Relaxed structures from a DFT study of interstitial O near the interface of Al2O3 on 4H-SiC(0001)

They can include metastable forms and reference structures, such as a clean host or a free molecule. Learned potentials proposed many of the starting structures, and made any amorphous part.

A periodic cell (Al50C75H4O82Si75), relaxed in r2SCAN:
286
Lattice="11.0974 0 0 -0.4268 11.0892 0 0.2194 0.2714 24.2736" pbc="T T T"
C 3.765 7.644 0.009
C 8.152 0.789 0.124
C 10.262 3.026 0.217
C 7.287 3.736 0.209
C 4.261 4.464 0.173
C 6.565 6.661 0.179
C 0.32 8.215 0.241
C 5.617 9.673 0.22
C 2.555 10.485 0.248
C 0.038 0.087 0.298
C 5.153 1.518 0.318
C 8.639 8.929 0.265
C 2.192 2.344 0.371
C 1.149 5.112 0.431
C 9.444 5.956 0.442
Si 4.859 6.197 0.695
Si 6.481 0.277 0.823
Si 8.563 2.493 0.789
Si 5.579 3.272 0.84
Si 6.883 8.425 0.79
Si 0.433 1.833 0.884
Si 7.733 5.434 0.896
Si 1.405 6.898 0.866
Si 3.933 9.29 0.894
Si 0.84 9.887 0.879
Si 8.977 10.686 0.859
Si 3.463 1.078 0.97
Si 2.603 4.063 1.006
Si 9.825 7.699 1.008
Si 10.605 4.654 1.072
C 6.449 0.307 2.741
C 8.571 2.517 2.73
C 5.578 3.271 2.749
C 4.723 6.245 2.656
C 1.721 6.968 2.733
C 6.89 8.438 2.716
C 3.448 1.059 2.818
C 0.469 1.805 2.78
C 2.597 4.024 2.848
C 7.708 5.468 2.787
C 3.863 9.212 2.765
C 0.891 9.927 2.769
C 9.002 10.67 2.759
C 10.678 4.726 2.899
C 9.843 7.702 2.857
Si 5.167 7.956 3.343
Si 1.734 0.559 3.415
Si 9.846 1.304 3.397
Si 6.868 2.032 3.376
Si 3.891 2.79 3.432
Si 8.961 4.227 3.447
Si 5.992 5.001 3.375
Si 3.032 5.764 3.379
Si 8.128 7.2 3.419
Si 2.161 8.694 3.389
Si 10.275 9.441 3.418
Si 7.295 10.165 3.381
Si 4.322 10.917 3.413
Si 0.888 3.51 3.464
Si 0.023 6.47 3.46
C 1.742 0.556 5.304
C 9.852 1.304 5.299
C 6.863 2.035 5.283
C 3.884 2.778 5.315
C 0.895 3.51 5.337
C 8.982 4.245 5.33
C 5.998 5.002 5.28
C 3.03 5.75 5.285
C 0.041 6.471 5.333
C 8.137 7.209 5.308
C 5.159 7.953 5.26
C 2.17 8.686 5.289
C 10.281 9.44 5.305
C 7.293 10.164 5.282
C 4.308 10.909 5.3
Si 6.443 0.307 5.916
Si 3.452 1.05 5.926
Si 0.464 1.784 5.939
Si 8.561 2.522 5.936
Si 5.594 3.275 5.92
Si 2.606 4.018 5.931
Si 10.701 4.741 5.947
Si 7.705 5.487 5.931
Si 4.733 6.236 5.917
Si 1.751 6.966 5.936
Si 9.848 7.711 5.929
Si 6.859 8.444 5.92
Si 3.881 9.18 5.915
Si 0.894 9.918 5.927
Si 8.996 10.666 5.922
C 6.436 0.302 7.803
C 3.455 1.051 7.809
C 0.471 1.782 7.821
C 8.562 2.523 7.823
C 5.601 3.277 7.809
C 2.608 4.012 7.819
C 10.707 4.741 7.828
C 7.721 5.493 7.812
C 4.737 6.232 7.811
C 1.751 6.956 7.823
C 9.854 7.712 7.806
C 6.859 8.443 7.81
C 3.879 9.181 7.814
C 0.9 9.91 7.813
C 8.997 10.665 7.807
Si 8.131 0.794 8.445
Si 5.168 1.547 8.428
Si 2.184 2.284 8.446
Si 10.275 3.007 8.442
Si 4.318 4.505 8.442
Si 9.428 5.992 8.448
Si 0.466 8.183 8.45
Si 8.567 8.938 8.443
Si 10.715 11.137 8.437
Si 7.302 3.783 8.462
Si 1.321 5.231 8.459
Si 6.447 6.717 8.46
Si 3.456 7.457 8.454
Si 5.585 9.669 8.463
Si 2.602 10.419 8.451
C 8.113 0.787 10.342
C 5.17 1.558 10.3
C 10.266 2.992 10.323
C 4.322 4.495 10.339
C 9.449 6.006 10.32
C 6.457 6.711 10.349
C 0.477 8.17 10.345
C 8.566 8.943 10.322
C 10.722 11.122 10.321
C 2.192 2.287 10.357
C 7.315 3.803 10.378
C 1.322 5.211 10.365
C 3.449 7.451 10.355
C 5.578 9.662 10.372
C 2.603 10.429 10.358
Si 0.47 1.768 10.907
Si 8.55 2.509 10.904
Si 5.615 3.273 10.929
Si 10.684 4.733 10.947
Si 8.993 10.661 10.915
Si 6.399 0.302 10.984
Si 3.482 1.071 10.96
Si 2.618 4.009 10.95
Si 7.778 5.548 11.041
Si 4.755 6.226 10.953
Si 1.745 6.926 10.968
Si 9.853 7.727 10.962
Si 6.867 8.43 11.007
Si 3.87 9.172 10.964
Si 0.901 9.888 10.954
H 0.503 1.719 12.382
H 4.72 6.198 12.445
O 10.58 4.671 12.532
O 6.182 0.36 12.618
O 3.625 1.157 12.639
O 8.437 2.45 12.566
O 5.606 3.197 12.602
O 2.77 4.018 12.633
O 1.83 6.877 12.632
O 9.753 7.9 12.617
O 6.913 8.299 12.607
O 3.746 9.264 12.62
O 0.887 9.692 12.601
O 9.083 10.741 12.55
O 7.996 5.714 12.672
Al 4.252 10.844 13.491
Al 4.012 2.904 13.564
Al 8.119 7.434 13.561
Al 9.36 4.106 13.666
Al 2.027 8.492 13.671
Al 10.184 9.44 13.689
Al 9.575 1.048 13.761
Al 6.907 2.356 13.751
Al 2.556 5.428 13.928
O 10.334 2.624 14.143
O 10.492 11.125 14.425
O 7.969 1.028 14.607
O 5.13 1.932 14.633
O 7.739 3.77 14.592
O 8.72 8.911 14.618
O 2.731 10.152 14.619
O 3.941 4.4 14.725
O 2.883 7.09 14.724
O 0.496 8.771 14.778
O 2.043 1.684 14.889
Al 1.107 11.056 14.883
O 1.271 4.557 14.962
Al 0.715 2.808 15.062
O 9.768 5.234 15.051
O 5.166 10.461 15.145
O 7.633 6.828 15.242
Al 7.944 5.139 15.727
Al 6.701 11.179 15.786
Al 0.142 5.498 15.978
Al 3.842 9.611 16.076
Al 8.178 8.391 16.223
Al 4.742 1.371 16.252
Al 4.448 4.401 16.413
Al 2.857 7.16 16.483
O 10.972 2.392 16.642
O 0.988 6.894 16.628
Al 0.399 8.624 16.601
O 0.611 10.665 16.632
O 6.238 4.382 16.754
O 4.557 7.987 16.786
O 6.402 1.38 16.887
O 2.34 8.877 16.886
O 7.407 10.019 16.896
O 4.045 2.781 17.113
O 3.497 11.105 17.063
O 9.738 8.468 17.156
O 8.887 5.058 17.315
O 3.256 5.537 17.264
Al 0.247 0.938 17.558
O 0.343 4.713 17.639
Al 6.86 2.938 17.683
O 7.332 7.457 17.713
Al 10.039 3.569 17.753
Al 1.931 10.439 17.901
O 8.539 2.606 18.064
Al 5.654 7.764 18.162
O 1.852 1.114 18.374
Al 1.877 5.184 18.414
Al 8.675 6.475 18.357
Al 3.276 2.143 18.564
O 0.619 9.067 18.648
O 9.688 11.221 18.558
Al 7.155 10.286 18.686
O 5.56 9.474 18.831
Al 9.935 9.055 18.987
O 2.376 3.574 19.197
O 10.615 2.634 19.251
O 6.194 3.44 19.349
O 4.609 1.235 19.432
Al 9.148 1.452 19.397
O 5.38 6.394 19.415
O 9.873 7.22 19.41
O 2.693 10.054 19.435
O 7.383 0.786 19.535
O 8.233 9.291 19.625
Al 4.35 10.521 19.594
O 1.708 6.437 19.699
O 8.17 5.509 19.762
Al 1.811 8.375 19.848
Al 6.515 5.09 19.916
Al 1.009 2.849 20.104
Al 5.906 2.045 20.46
O 3.459 8.136 20.537
Al 9.486 6.261 20.915
Al 4.505 6.88 20.947
O 1.504 1.378 21.035
O 10.263 9.676 20.996
O 9.593 1.133 21.206
O 0.694 4.183 21.191
O 4.597 10.425 21.346
Al 8.524 9.176 21.429
Al 11.141 0.276 21.502
Al 1.521 5.815 21.47
O 4.411 2.59 21.585
O 3.449 5.523 21.605
O 1.453 8.962 21.587
O 8.391 7.377 21.733
O 5.885 7.817 21.653
O 7.189 2.311 21.792
O 6.474 5.117 21.755
O -0.048 6.825 21.751
Al 3.105 9.458 21.89
O 9.257 4.656 22.009
O 7.248 10.314 21.979
Al 2.975 1.484 22.11
Al 8.222 0.896 22.383
Al 7.662 3.926 22.514
Al 6.956 6.763 22.516
Al -0.012 8.519 22.533
Al 5.698 9.526 22.497
Al 3.946 4.098 22.613
Al 10.837 4.16 22.735
O 4.145 8.567 23.006
O 2.766 11.003 22.991
O 0.405 0.381 23.148
O 9.351 9.185 23.136
O 2.603 2.848 23.171
O 1.184 5.199 23.258
H 5.36 1.767 23.498
H 9.722 6.271 23.628
O 2.844 7.193 24.069

A periodic cell (Al50C75H4O82Si75, charge +1, net moment 1 μB), relaxed in r2SCAN:
286
Lattice="11.0974 0 0 -0.4268 11.0892 0 0.2194 0.2714 24.2736" pbc="T T T"
C 8.163 0.76 0.118
C 10.323 3.06 0.226
C 7.328 3.692 0.227
C 4.349 4.274 0.22
C 6.563 6.577 0.233
C 0.346 8.229 0.204
C 8.631 8.883 0.249
C 5.557 9.567 0.154
C 2.523 10.537 0.179
C 0.016 0.081 0.283
C 5.182 1.433 0.309
C 2.194 2.352 0.357
C 1.321 5.237 0.361
C 9.493 5.944 0.432
Si 6.488 0.207 0.805
Si 8.612 2.476 0.8
Si 4.949 5.916 0.823
Si 6.87 8.345 0.79
Si 3.866 9.333 0.843
Si 3.468 1.084 0.947
Si 0.45 1.823 0.872
Si 5.652 3.145 0.87
Si 7.79 5.383 0.912
Si 1.549 7.036 0.853
Si 0.838 9.913 0.856
Si 8.975 10.652 0.855
Si 2.663 4.032 1.008
Si 9.856 7.679 1
Si 10.726 4.709 1.059
C 6.471 0.254 2.721
C 8.607 2.484 2.731
C 4.756 6.174 2.69
C 1.761 6.957 2.732
C 6.903 8.403 2.704
C 3.869 9.171 2.713
C 3.468 1.031 2.799
C 0.492 1.777 2.768
C 5.622 3.215 2.767
C 2.625 3.997 2.846
C 7.75 5.43 2.796
C 9.874 7.681 2.845
C 0.91 9.909 2.751
C 9.016 10.635 2.752
C 10.729 4.713 2.884
Si 5.185 7.918 3.328
Si 1.755 0.537 3.411
Si 9.874 1.27 3.397
Si 6.907 1.982 3.383
Si 3.921 2.755 3.436
Si 9.009 4.196 3.444
Si 6.045 4.941 3.408
Si 3.052 5.728 3.398
Si 8.157 7.169 3.416
Si 2.177 8.68 3.393
Si 10.296 9.419 3.415
Si 7.316 10.125 3.382
Si 4.34 10.884 3.395
Si 0.917 3.48 3.463
Si 0.057 6.452 3.457
C 5.175 7.925 5.246
C 1.765 0.532 5.299
C 9.878 1.274 5.296
C 6.892 1.997 5.285
C 3.908 2.75 5.314
C 0.919 3.484 5.334
C 9.016 4.217 5.325
C 6.028 4.967 5.294
C 3.049 5.723 5.291
C 0.067 6.45 5.328
C 8.16 7.184 5.302
C 2.192 8.666 5.286
C 10.305 9.416 5.301
C 7.315 10.133 5.279
C 4.328 10.878 5.283
Si 6.464 0.274 5.92
Si 3.474 1.022 5.927
Si 0.487 1.759 5.942
Si 8.59 2.493 5.939
Si 5.62 3.239 5.928
Si 2.628 3.989 5.936
Si 7.738 5.46 5.934
Si 4.756 6.209 5.92
Si 1.772 6.945 5.942
Si 9.872 7.689 5.931
Si 6.879 8.416 5.92
Si 3.901 9.155 5.917
Si 0.915 9.897 5.931
Si 9.018 10.64 5.925
Si 10.729 4.717 5.95
C 6.453 0.277 7.805
C 3.476 1.027 7.809
C 0.491 1.761 7.823
C 8.584 2.5 7.824
C 5.622 3.252 7.812
C 2.628 3.989 7.819
C 10.729 4.721 7.829
C 7.746 5.471 7.811
C 4.758 6.211 7.811
C 1.771 6.938 7.825
C 9.875 7.692 7.806
C 6.877 8.419 7.809
C 3.898 9.16 7.814
C 0.92 9.89 7.815
C 9.015 10.644 7.808
Si 5.187 1.523 8.436
Si 10.295 2.987 8.448
Si 4.339 4.483 8.443
Si 8.586 8.918 8.447
Si 10.733 11.118 8.442
Si 8.148 0.772 8.452
Si 2.204 2.262 8.45
Si 7.325 3.762 8.463
Si 1.343 5.212 8.461
Si 9.451 5.973 8.451
Si 6.469 6.694 8.463
Si 3.476 7.438 8.46
Si 0.485 8.165 8.456
Si 5.602 9.645 8.469
Si 2.621 10.399 8.459
C 5.186 1.541 10.31
C 10.282 2.978 10.331
C 4.339 4.48 10.337
C 9.469 5.994 10.321
C 8.582 8.93 10.327
C 10.737 11.108 10.324
C 8.124 0.77 10.351
C 2.209 2.272 10.36
C 7.334 3.789 10.374
C 1.342 5.198 10.364
C 6.477 6.692 10.352
C 3.466 7.435 10.362
C 0.495 8.156 10.352
C 5.589 9.64 10.379
C 2.619 10.416 10.368
Si 0.487 1.753 10.914
Si 8.561 2.495 10.911
Si 5.634 3.26 10.925
Si 10.705 4.722 10.949
Si 9.007 10.65 10.922
Si 6.407 0.279 11.001
Si 3.497 1.061 10.975
Si 2.635 3.996 10.951
Si 7.801 5.532 11.043
Si 4.774 6.209 10.956
Si 1.762 6.911 10.974
Si 9.869 7.716 10.972
Si 6.883 8.412 11.009
Si 3.88 9.157 10.981
Si 0.914 9.876 10.962
H 0.523 1.701 12.389
H 4.739 6.181 12.448
O 10.611 4.684 12.534
O 6.167 0.31 12.63
O 8.433 2.451 12.572
O 5.627 3.206 12.598
O 2.781 4.019 12.631
O 1.848 6.869 12.641
O 9.767 7.902 12.627
O 6.926 8.281 12.609
O 3.727 9.258 12.644
O 0.89 9.686 12.612
O 9.1 10.748 12.559
O 3.634 1.162 12.656
O 8.033 5.691 12.678
Al 4.23 10.844 13.503
Al 4.039 2.943 13.563
Al 8.139 7.44 13.57
Al 9.362 4.154 13.658
Al 2.033 8.505 13.686
Al 10.186 9.464 13.696
Al 9.574 1.074 13.764
Al 6.916 2.406 13.777
Al 2.55 5.455 13.921
O 10.333 2.655 14.129
O 10.482 11.146 14.453
O 7.964 1.06 14.613
O 7.751 3.803 14.608
O 8.729 8.924 14.624
O 5.15 2.005 14.656
O 3.942 4.447 14.712
O 2.727 10.164 14.67
O 2.856 7.119 14.75
O 0.502 8.813 14.808
O 2.031 1.683 14.938
Al 1.091 11.057 14.932
O 1.272 4.58 14.958
O 9.765 5.282 15.046
Al 0.709 2.824 15.059
O 7.621 6.857 15.246
O 5.104 10.573 15.22
Al 7.94 5.177 15.735
Al 6.691 11.239 15.802
Al 0.144 5.536 15.959
Al 4.734 1.362 16.248
Al 8.16 8.422 16.223
Al 3.808 9.653 16.15
Al 4.441 4.422 16.396
Al 2.849 7.192 16.508
O 10.93 2.404 16.623
Al 0.384 8.666 16.627
O 0.973 6.93 16.659
O 0.609 10.674 16.689
O 6.223 4.424 16.753
O 4.549 8.022 16.784
O 6.388 1.416 16.916
O 7.387 10.057 16.89
O 2.339 8.904 17.001
O 4.024 2.8 17.088
O 9.714 8.505 17.182
O 3.488 11.129 17.196
O 8.883 5.114 17.324
O 3.249 5.557 17.274
Al 0.218 0.968 17.55
O 0.333 4.712 17.594
Al 6.831 2.991 17.687
Al 10.01 3.599 17.722
O 7.3 7.493 17.715
O 8.509 2.648 18.054
Al 1.888 10.458 18.054
Al 5.628 7.824 18.176
O 1.798 1.173 18.404
Al 1.857 5.146 18.372
Al 8.668 6.542 18.359
Al 3.258 2.171 18.538
O 9.656 11.241 18.562
O 0.595 9.109 18.683
Al 7.106 10.352 18.665
O 5.504 9.55 18.814
Al 9.867 9.172 19
O 10.588 2.662 19.219
O 2.36 3.591 19.203
O 4.633 1.353 19.424
Al 9.12 1.504 19.388
O 6.187 3.526 19.357
O 7.358 0.841 19.546
O 5.366 6.505 19.494
O 9.828 7.309 19.457
O 8.136 9.324 19.606
Al 4.336 10.657 19.55
O 1.573 6.325 19.703
O 2.63 10.345 19.696
O 8.143 5.558 19.759
Al 1.554 8.149 19.848
Al 6.483 5.171 19.937
Al 0.978 2.847 20.077
O 3.295 8.141 20.315
Al 5.905 2.136 20.46
Al 9.38 6.312 20.937
Al 4.341 6.957 20.947
O 10.138 9.765 20.94
O 1.452 1.419 21.06
O 9.573 1.224 21.201
O 0.645 4.143 21.216
O 4.564 10.416 21.324
O 1.256 8.954 21.435
Al 8.465 9.203 21.4
Al 11.095 0.318 21.484
Al 1.457 5.751 21.464
O 4.409 2.64 21.59
O 3.387 5.547 21.625
Al 2.892 9.62 21.554
O 8.179 7.417 21.685
O 7.168 2.356 21.808
O 6.411 5.15 21.782
O 10.962 6.811 21.763
O 5.577 7.884 21.893
O 9.208 4.699 22.03
O 7.233 10.37 21.976
Al 2.947 1.562 22.083
Al 8.223 0.953 22.374
Al 5.679 9.633 22.44
Al 7.628 3.966 22.532
Al -0.063 8.513 22.534
Al 3.978 4.125 22.618
Al 6.794 6.797 22.559
Al 10.794 4.184 22.739
O 3.205 8.515 22.928
O 2.7 11.086 22.934
O 0.314 0.281 23.136
O 9.317 9.102 23.11
O 2.589 2.906 23.168
O 1.2 5.257 23.236
H 5.384 1.738 23.489
H 9.742 6.268 23.618
O 4.157 6.992 24.088
C 3.385 8.071 24.155

A periodic cell (Al50C75H4O82Si75, charge -1, net moment 1 μB), relaxed in r2SCAN:
286
Lattice="11.0974 0 0 -0.4268 11.0892 0 0.2194 0.2714 24.2736" pbc="T T T"
C 8.19 0.829 0.124
C 0.073 0.211 0.241
C 10.339 3.156 0.237
C 7.325 3.782 0.222
C 4.295 4.511 0.163
C 6.466 6.724 0.161
C 0.419 8.231 0.193
C 5.575 9.694 0.219
C 5.185 1.582 0.335
C 3.441 7.619 0.325
C 8.681 8.973 0.253
C 2.583 10.596 0.296
C 2.236 2.422 0.361
C 1.298 5.31 0.374
C 9.452 6.035 0.416
Si 4.743 6.26 0.748
Si 6.483 0.315 0.814
Si 8.62 2.571 0.791
Si 5.615 3.335 0.842
Si 6.869 8.461 0.78
Si 0.863 9.92 0.83
Si 0.474 1.953 0.905
Si 7.719 5.507 0.86
Si 1.704 7.08 0.853
Si 3.914 9.294 0.947
Si 8.961 10.724 0.889
Si 3.497 1.163 1.007
Si 2.654 4.137 0.984
Si 10.708 4.811 1.049
Si 9.909 7.741 0.98
C 6.472 0.363 2.738
C 8.606 2.578 2.727
C 4.736 6.296 2.7
C 6.907 8.495 2.711
C 0.906 9.995 2.739
C 3.477 1.137 2.846
C 0.5 1.876 2.789
C 5.604 3.336 2.754
C 2.623 4.096 2.841
C 7.728 5.535 2.766
C 1.758 7.039 2.768
C 9.879 7.765 2.837
C 3.89 9.29 2.815
C 9.03 10.728 2.761
C 10.721 4.81 2.883
Si 1.76 0.623 3.413
Si 9.875 1.371 3.399
Si 6.895 2.094 3.367
Si 3.915 2.865 3.442
Si 8.996 4.3 3.42
Si 6.019 5.063 3.381
Si 3.051 5.828 3.411
Si 8.158 7.259 3.401
Si 5.183 8.015 3.362
Si 2.186 8.761 3.408
Si 10.304 9.494 3.413
Si 7.308 10.219 3.381
Si 4.347 10.987 3.432
Si 0.918 3.585 3.463
Si 0.066 6.543 3.455
C 1.762 0.611 5.303
C 9.874 1.359 5.296
C 6.886 2.093 5.276
C 3.904 2.843 5.324
C 0.916 3.571 5.338
C 9.008 4.306 5.311
C 6.023 5.059 5.284
C 3.046 5.806 5.308
C 0.062 6.532 5.332
C 8.161 7.266 5.295
C 5.179 8.009 5.273
C 2.186 8.751 5.304
C 10.304 9.495 5.301
C 7.315 10.22 5.279
C 4.332 10.974 5.313
Si 6.466 0.368 5.916
Si 3.472 1.11 5.93
Si 0.485 1.841 5.938
Si 8.584 2.583 5.926
Si 5.616 3.333 5.921
Si 2.624 4.076 5.944
Si 10.722 4.802 5.944
Si 7.731 5.544 5.924
Si 4.753 6.29 5.925
Si 1.767 7.026 5.948
Si 9.869 7.766 5.927
Si 6.882 8.497 5.917
Si 3.901 9.241 5.923
Si 0.911 9.977 5.935
Si 9.019 10.721 5.92
C 6.457 0.357 7.796
C 3.469 1.102 7.81
C 0.488 1.831 7.82
C 8.58 2.577 7.813
C 5.617 3.329 7.808
C 2.621 4.062 7.827
C 10.722 4.793 7.825
C 7.74 5.543 7.806
C 4.752 6.282 7.812
C 1.764 7.009 7.832
C 9.869 7.762 7.803
C 6.878 8.494 7.802
C 3.897 9.234 7.817
C 0.913 9.963 7.816
C 9.017 10.714 7.804
Si 11.158 0.098 8.446
Si 8.152 0.845 8.438
Si 5.183 1.597 8.424
Si 2.198 2.332 8.45
Si 10.291 3.058 8.439
Si 4.333 4.555 8.447
Si 8.583 8.986 8.441
Si 7.318 3.832 8.459
Si 1.332 5.28 8.467
Si 9.444 6.041 8.45
Si 6.461 6.767 8.454
Si 3.472 7.509 8.46
Si 0.475 8.237 8.456
Si 5.608 9.723 8.455
Si 2.615 10.467 8.456
C 8.133 0.831 10.328
C 5.181 1.6 10.292
C 10.279 3.034 10.315
C 4.332 4.541 10.341
C 9.455 6.046 10.321
C 6.463 6.757 10.331
C 0.477 8.217 10.344
C 8.576 8.983 10.316
C 10.735 11.164 10.333
C 2.204 2.328 10.354
C 7.325 3.841 10.373
C 1.326 5.254 10.372
C 3.461 7.501 10.355
C 5.603 9.718 10.353
C 2.613 10.469 10.355
Si 0.482 1.811 10.911
Si 8.566 2.548 10.9
Si 5.623 3.313 10.929
Si 9.003 10.695 10.915
Si 6.421 0.355 10.973
Si 3.491 1.105 10.951
Si 2.627 4.051 10.95
Si 10.682 4.769 10.96
Si 7.775 5.59 11.032
Si 4.765 6.276 10.954
Si 1.748 6.979 10.962
Si 9.854 7.765 10.97
Si 6.875 8.473 10.998
Si 3.9 9.227 10.958
Si 0.915 9.924 10.981
H 0.518 1.771 12.385
H 4.741 6.246 12.443
O 10.537 4.665 12.539
O 9.059 10.74 12.548
O 6.222 0.455 12.614
O 3.633 1.178 12.626
O 8.453 2.456 12.555
O 5.606 3.208 12.596
O 2.777 4.027 12.627
O 1.788 6.927 12.608
O 9.726 7.912 12.62
O 6.896 8.334 12.594
O 3.859 9.339 12.591
O 0.91 9.71 12.621
O 7.94 5.756 12.653
Al 4.278 10.875 13.488
Al 4.027 2.88 13.552
Al 8.049 7.413 13.575
Al 6.895 2.292 13.717
Al 9.359 4.034 13.691
Al 1.94 8.424 13.723
Al 10.099 9.39 13.742
Al 9.568 1.004 13.786
Al 2.546 5.335 13.986
O 10.338 2.567 14.157
O 10.447 11.059 14.452
O 7.963 0.996 14.604
O 5.112 1.881 14.622
O 7.72 3.72 14.56
O 8.628 8.866 14.64
O 2.704 10.05 14.604
O 3.93 4.314 14.733
O 2.82 6.993 14.714
O 0.424 8.703 14.78
O 2.013 1.581 14.892
Al 1.079 10.956 14.876
O 1.245 4.464 14.956
Al 0.706 2.715 15.107
O 9.734 5.167 15.068
O 5.138 10.483 15.131
O 7.588 6.755 15.235
Al 7.893 5.069 15.731
Al 6.699 11.14 15.783
Al 0.116 5.429 15.966
Al 3.841 9.532 16.042
Al 4.736 1.271 16.246
Al 8.081 8.309 16.268
Al 4.441 4.281 16.422
Al 2.894 7.089 16.488
O 0.977 6.812 16.602
O 4.595 7.943 16.584
Al 0.342 8.524 16.628
O 0.596 10.562 16.618
O 10.962 2.278 16.669
O 6.222 4.266 16.72
O 6.393 1.314 16.893
O 2.333 8.792 16.866
O 7.373 9.98 16.887
O 4.021 2.664 17.129
O 9.671 8.405 17.139
O 3.482 11.012 17.065
O 3.239 5.409 17.202
O 8.787 4.956 17.337
Al 0.25 0.818 17.555
O 0.3 4.598 17.569
Al 6.884 2.867 17.68
O 7.183 7.392 17.722
Al 10.01 3.477 17.78
Al 1.916 10.323 17.887
O 8.55 2.47 18.06
Al 5.39 7.681 18.217
Al 1.852 5.014 18.331
O 1.844 0.962 18.388
Al 8.491 6.366 18.392
Al 3.244 2.016 18.586
O 0.588 8.887 18.581
O 9.699 11.138 18.559
Al 7.066 10.251 18.657
O 5.488 9.491 18.807
O 3.712 7.598 19.048
Al 9.884 8.943 18.999
O 2.33 3.448 19.167
O 10.588 2.606 19.327
O 6.206 3.331 19.335
Al 9.192 1.341 19.437
O 9.719 7.143 19.387
Al 2.022 8.069 19.437
O 4.566 1.12 19.519
O 1.564 6.241 19.541
O 5.535 6.246 19.506
O 2.615 9.866 19.454
O 7.359 0.747 19.583
O 8.135 9.257 19.577
Al 4.239 10.403 19.629
O 8.177 5.337 19.825
Al 6.516 4.942 20.008
Al 0.979 2.853 20.195
Al 5.987 1.94 20.431
Al 4.21 6.896 20.648
Al 9.396 6.256 20.93
O 10.14 9.474 20.906
O 1.565 1.394 21.089
O 9.662 0.887 21.198
O 0.729 4.239 21.219
O 2.485 7.788 21.227
Al 1.564 6.004 21.383
Al 8.396 9.144 21.361
O 4.317 10.131 21.373
O 3.454 5.435 21.472
Al -0.181 11.119 21.518
O 4.507 2.577 21.609
O 10.975 6.895 21.712
O 8.177 7.359 21.703
O 5.486 7.748 21.72
O 7.283 2.269 21.793
O 6.446 5.003 21.837
O 1.069 9.853 21.998
O 7.097 10.243 21.993
Al 3.055 1.547 22.115
O 9.285 4.691 22.07
Al 2.753 9.421 22.071
Al 8.268 0.806 22.353
Al 7.718 3.899 22.534
Al 4.033 4.147 22.549
Al 6.712 6.736 22.459
Al -0.099 8.551 22.464
Al 5.49 9.438 22.537
Al 10.913 4.282 22.734
O 9.321 9.227 23.112
O 2.897 11.165 23.121
O 11.247 0.698 23.187
O 2.653 2.919 23.174
O 1.255 5.379 23.222
O 3.736 8.567 23.289
H 5.366 1.839 23.516
H 9.733 6.349 23.603
